First-principles data

With RPBE on rescaled r2SCAN geometries, we obtain for a free-standing wire, 0.57 nm across and running along [010], of titanium disilicide in #70 (a shortest and c longest, Ti5Si10 per period, 15 atoms in total, 300 K, current parallel to the wire) (remark: not checked against measurements; partly reconstructed from the ideal cut) a ballistic conductance (Fermi level shifted by -0.2 eV) of 0.962 G₀, a ballistic conductance (Fermi level shifted by -0.1 eV) of 0.403 G₀, a ballistic conductance (Fermi level shifted by +0.1 eV) of 0.312 G₀ and a ballistic conductance (Fermi level shifted by +0.2 eV) of 1.24 G₀.

With r2SCAN+rVV10 on r2SCAN geometries, we obtain for brittle cleavage along a (111) sheet of Te solutes occupying Al lattice sites in aluminum in #225 (3.63 Te atoms/nm² (1 per 4 primitive surface cells), charge-neutral supercell, cleaved between atomic layers 2.30 Å apart) (remark: not checked against measurements; the guests' form in the crystal is probably only metastable) a change in the rigid work of separation per Te atom (from the pure crystal's) of -1.05 eV, a peak traction (in rigid separation, estimated at r2SCAN's peak opening) of 8.71 GPa and a relative change in the peak traction (from the pure crystal's, estimated at r2SCAN's peak opening) of -37.8 %.

With hybrid DFT (HSE06), we obtain for the complex formed by a nitrogen substitutional on oxygen and a gallium substitutional on silicon (NO–GaSi) in alpha-quartz silicon dioxide (charge -1, spin 1/2, about C1 symmetry, nucleus: Si with 3 O at 1.62 to 1.63 Å and 1 N at 1.69 Å, 1.69 Å from the atom with the most spin) (remark: the isotropic part lacks core polarization) a principal ²⁹Si hyperfine value (smallest in size) of 40.5 MHz, a principal ²⁹Si hyperfine value (middle in size) of 43.3 MHz and a principal ²⁹Si hyperfine value (largest in size) of 46.2 MHz.

With transition-state theory on rev-vdW-DF2//r2SCAN+rVV10 (no better than guessing on published processes), we obtain for the initial uptake of (diisopropylamino)silane after the inhibitor aniline (100 Pa; a full layer wherever it stays) on pair of bare Ru(0001) and, as its reference, amorphous SiO2 with 4.1 OH/nm² (precursor pressure of 10 Pa) (remark: this method missed its lab check on sticking probabilities; first steps on ideal surfaces, not a film's selectivity; one patch of a glass that a learned potential made; the reference surface relaxed to a lower form; the slab has a lower form; this approach missed its lab check on selectivity; uptake on Ru(0001) may be too high) a log10 of the uptake rate on Ru(0001) over that on SiO2 (150 °C) of 0.1, a log10 of the uptake rate on Ru(0001) over that on SiO2 (250 °C) of 1.0 and a log10 of the uptake rate on Ru(0001) over that on SiO2 (350 °C) of 1.9.

Calculations on the aqueous equilibrium [HfCl2(H2O)5]²⁺ + Cl⁻ ⇌ [HfCl3(H2O)5]⁺ with DLPNO-CCSD(T)/CBS//B3LYP-D4 plus ωB97M-V/SMD solvation with no outer waters (remark: the same calculation in ωB97M-V/SMD missed its lab check; the method's mean absolute error on like measurements is 9.5 log units) yield a log10 of the binding constant at 25 °C of 6.9.

Calculations on the gas-phase dissociative ionization e⁻ + GeHMe2 → GeMe2 + H⁺ + 2 e⁻ with CCSD(T)//ωB97X-D3(BJ) (remark: not checked against measurements; a structure keeps a stray imaginary mode) yield a thermochemical threshold energy at 0 K of 15.90 eV.

With HSE06 ΔSCF on r2SCAN+rVV10 geometries, we obtain for a C atom (in C10H24MoN3; bonded to 3 H and C; 2.3 Å above the adsorbate-free surface's top heavy atom; one of 3 alike) of the adsorbed product of the step O-H* + Mo(NtBu)2(NMe2)2 → O-Mo(NtBu)2(NMe2)* + HNMe2 on hydroxylated monoclinic HfO2 (-111) facet with 2.3 terminal OH and 2.3 μ-OH groups per nm² (adsorbed at an areal density of 0.76/nm²) (remark: its lab check passed, but had no case like this; the product may have lower forms) a core-level C 1s binding energy (from the vacuum level of the adsorbate-free surface, calibrated to one measured line) of 289.47 eV.

With r2SCAN+rVV10, we obtain for the reaction Si-C + H2O → Si-OH + H-C of one molecule with one Si-C bond in hydrogenated amorphous SiCN with 21 atomic percent hydrogen (simulated as Si46N32C26H28) (at one 1.92 Å bond picked for a low transition state, with the attacked Si bonded to 1 H, 1 N and 2 C, and the leaving C to 1 H and 3 Si at angles of 97°, 112° and 133° to the bond, in the product) (remark: the glass is a bond-switching model) a distance from the attacked Si to the leaving C of 3.24 Å, a distance from the attacked Si to the molecule's O of 1.63 Å, a distance from the molecule's O to the transferred H of 2.03 Å and a distance from the leaving C to the transferred H of 1.09 Å.

With r2SCAN-D4//PBE0-D3(BJ), we obtain for the gas-phase reaction [Li(OMe)]2 → 2 Li(OMe) (remark: not checked against measurements) a dissociation enthalpy at 298 K of 234.4 kJ/mol.

Calculations on the gas-phase ion-pair dissociation e⁻ + WF2(OH) → WF(OH)⁺ + F⁻ + e⁻ with B2GP-PLYP-D3(BJ)//ωB97X-D3(BJ) (remark: not checked against measurements; a ground state's spin is unsure) yield a thermochemical threshold energy at 0 K of 9.58 eV.

Calculations on one N atom replacing one O atom in a-InGaZnO4 (EF = E_CBM, μ referenced to ½N2 and ½O2) with DFT (r2SCAN) (remark: a learned potential made the glass; not checked against measurements, and a related check on crystals missed) yield a standard deviation over sites of the formation energy (charge +1) of 0.42 eV and a standard deviation over sites of the formation energy (charge -1) of 0.21 eV.

Calculations on a surface Si atom (bonded to H and 2 Si, and to Cl of the adsorbate; level with the adsorbate-free surface's top heavy atom; one of 2 alike) beside reacted Cl2 (split into 2 × Cl (on Si)) on H/Si(100)-(2×1) (1 ML, one H per dimer atom) (adsorbed at an areal density of 0.85/nm²) with r2SCAN ΔSCF on r2SCAN+rVV10 geometries (remark: other products may be lower) yield a core-level Si 2p3/2 binding energy (from the vacuum level of the adsorbate-free surface, calibrated to one measured line) of 104.94 eV, a core-level Si 2p3/2 binding-energy shift (relative to the substrate's own line) of 1.09 eV, an initial-state part of the Si 2p3/2 shift (relative to the substrate's own line) of 0.57 eV and a final-state (screening) part of the Si 2p3/2 shift (relative to the substrate's own line) of 0.52 eV.

Calculations on a germanium substitutional on nitrogen (GeN) in α-gallium(III) nitride (charge +1, spin 1, about C3v symmetry, nucleus: Ga with 4 N at 1.92 to 1.96 Å, 4.98 Å from the atom with the most spin, mean of 6 alike) with DD-PBE0 on HSE06 geometries yield a quadrupole coupling eQVzz/h of ⁶⁹Ga of -8.88 MHz and a net spin on the atom (in its Voronoi cell) of 0.007 electrons.

Calculations on a peroxide center from intrinsic hole trapping (q = +2) in amorphous indium-gallium-zinc oxide with a metal atom ratio of 2:1:1 (on atoms up to a few Å from a valence-band-edge O atom initially bound to Ga at 1.94 Å, Zn at 1.95 Å and In at 2.06 Å) with DFT (r2SCAN) (remark: a learned potential made the glass; not checked against measurements, and a related check on crystals missed; a single hole may be bound too weakly; one site in one model) yield an effective correlation energy U of -0.40 eV.

With r2SCAN ΔSCF on r2SCAN+rVV10 geometries, we obtain for a Mo atom (in Cl2Mo; bonded to 2 Cl, and to 4 Ru of the surface) of the adsorbed product of the step MoCl3* → MoCl2* + Cl* (earlier: MoCl5 dissociates at its bond to Cl, then the fragment gives Cl to the face) on adsorbate-free Ru(0001) (adsorbed at an areal density of 0.99/nm²) (remark: not checked against measurements; the product may have lower forms; less sure for a transition metal in a compound) a core-level Mo 3d5/2 binding-energy shift (relative to Mo bonded to 6 C in gaseous hexacarbonylmolybdenum, after adding the adsorbate-free surface's work function) of -1.70 eV, an initial-state part of the Mo 3d5/2 shift (relative to Mo bonded to 6 C in gaseous hexacarbonylmolybdenum, after adding the adsorbate-free surface's work function) of 1.45 eV and a final-state (screening) part of the Mo 3d5/2 shift (relative to Mo bonded to 6 C in gaseous hexacarbonylmolybdenum, after adding the adsorbate-free surface's work function) of -3.15 eV.

Calculations on a carbon substitutional on hafnium (CHf) in ordered Hf0.5Zr0.5O2 in #4 (ordered alloy, at the chemical-potential limit that minimizes the defect formation energy, μ_C = -1.89 eV and μ_Hf = -9.21 eV referenced to the elements) with r2SCAN with HSE06 band edges (remark: not checked against measurements) yield a formation energy with Fermi level at valence band top (charge +4) of -0.76 eV, a formation energy with Fermi level at valence band top (charge +3) of -0.27 eV, a formation energy with Fermi level at valence band top (charge +2) of 0.40 eV, a formation energy with Fermi level at valence band top (charge 0) of 2.03 eV, a formation energy with Fermi level at valence band top (charge -1) of 6.65 eV and a formation energy with Fermi level at valence band top (charge -2) of 10.24 eV.

Calculations on a surface N atom (bonded to 3 Si, and to Hf of the adsorbate; 1.5 Å below the adsorbate-free surface's top heavy atom) beside intact adsorbed HfBr4 on amorphous Si3N4 with 4.3 NH2 and 4.3 NH per nm² (coverage 0.86 per nm²) with r2SCAN ΔSCF on r2SCAN+rVV10 geometries (remark: its lab check passed, but had no case like this; one small patch, and a learned potential made the glass; the surface is metastable, as it has a lower form; at best metastable, as a reacted form is lower) yield a core-level N 1s binding energy (from the vacuum level of the adsorbate-free surface, calibrated to one measured line) of 402.03 eV, a core-level N 1s binding-energy shift (relative to the substrate's own line) of 1.01 eV, an initial-state part of the N 1s shift (relative to the substrate's own line) of 1.41 eV and a final-state (screening) part of the N 1s shift (relative to the substrate's own line) of -0.40 eV.

With r2SCAN+rVV10, we obtain for polar orthorhombic (Pca21) ZrO2 with Mg on 3.12% of the cation sites and compensating vacancies on 1.56% of the O sites ((001) film at -3% biaxial strain, one quasi-random Zr31MgO63 cell) a volume per cation site of 32.55 Å³, a mean polar displacement of the anions from their fluorite sites of 0.299 Å and a mean in-plane stress (positive if tensile) of -14.6 GPa.

With HSE06 ΔSCF on r2SCAN+rVV10 geometries, we obtain for a surface Zn atom (bonded to 3 O; 1.5 Å below the adsorbate-free surface's top heavy atom) beside reacted AlMe2Cl (split into C2H6Al (on O) and Cl (on Zn)) on hydroxylated wurtzite ZnO(0001), with 5.6 bridging OH per nm² (coverage 0.92 per nm²) (remark: its lab check passed, but had no case like this; the slab has an unscreened polarization field; the slab's own field lowers the top's lines by roughly 0.2 eV against the substrate's; its calibration, in a metal, may not carry over; other products may be lower) a core-level Zn 2p3/2 binding energy (from the vacuum level of the adsorbate-free surface, calibrated to one measured line) of 1024.89 eV.

With BEEF-vdW on rescaled rev-vdW-DF2 geometries, we obtain for Ni in place of one Rh atom 3.7 Å below the Rh(100) surface (remark: the same calculation in rev-vdW-DF2 missed its lab check on pure metals) a substitution energy (Ni taken from ferromagnetic solid Ni, Rh returned to solid Rh) of 0.23 eV.

With transition-state theory on HSE06-D3(BJ)//r2SCAN+rVV10 (no better than guessing on published processes), we obtain for the initial uptake of dichlorobis(cyclopentadienyl)hafnium with no inhibitor on Cu2O(100) with 5.6 bridging OH per nm² (a model of copper's native oxide) versus amorphous SiO2 with 4.1 OH per nm² (precursor at 10 Pa) (remark: r2SCAN+rVV10 missed its lab check on sticking probabilities; first steps on ideal surfaces, not a film's selectivity; one patch of a glass that a learned potential made; the reference surface relaxed to a lower form; the slab has a lower form; this approach missed its lab check on selectivity; uptake on SiO2 may be too low) a log10 of the uptake rate on oxidised Cu over that on SiO2 (250 °C) of 2.8 and a log10 of the uptake rate on oxidised Cu over that on SiO2 (350 °C) of 3.3.

With transition-state theory with Eckart tunneling on PW6B95-D3(BJ)//ωB97X-D3(BJ), we obtain for the gas-phase oxidative addition Ru(cod)(CO)2 + NH3 → RuH(NH2)(cod)(CO)2 (cod: 1,5-cyclooctadiene) (remark: the same calculation in ωB97M-V missed its lab check on rates; may be far slower at low pressure) a log10 of the rate constant in cm³ molecule⁻¹ s⁻¹ (100 °C, high-pressure limit) of -27.2, a log10 of the rate constant in cm³ molecule⁻¹ s⁻¹ (200 °C, high-pressure limit) of -24.5, a log10 of the rate constant in cm³ molecule⁻¹ s⁻¹ (300 °C, high-pressure limit) of -22.7 and a log10 of the rate constant in cm³ molecule⁻¹ s⁻¹ (400 °C, high-pressure limit) of -21.3.

With optB88-vdW//r2SCAN+rVV10, we obtain for the reaction [C2H3O2]* + Hf(NMe2)4 → NMe2* + [C2H3O2]Hf(NMe2)3* (Hf(NMe2)4 = tetrakis(dimethylamido)hafnium) at a full inhibitor layer of acetic acid (bound by AcOH + OH* → C2H3O2* + H2O; 5.4 per nm²), less one molecule per cell, on amorphous Al2O3 with 7.2 OH per nm² (1.11 nm² cell) (remark: not checked against measurements; in the adsorbed product the ligand only bridges to the surface; one patch of a glass that a learned potential made; the reference layer relaxed to a lower form; the slab has a lower form) a reaction energy (from the separated reactants to the adsorbed products) of -0.99 eV.

Calculations on the complex formed by a silicon vacancy and a phosphorus substitutional on germanium (VSi–PGe) in zinc-blende Si0.5Ge0.5 in #216 (an ordered alloy, charge -1, spin 1, about C3v symmetry, nucleus: Si with 4 Ge at 2.40 Å, 6.17 Å from the atom with the most spin, mean of 3 alike) with hybrid DFT (HSE06) (remark: the ground state is unsure; the isotropic part lacks core polarization) yield a principal ²⁹Si hyperfine value (smallest in size) of -3.76 MHz, a principal ²⁹Si hyperfine value (middle in size) of -3.96 MHz and a principal ²⁹Si hyperfine value (largest in size) of -5.86 MHz.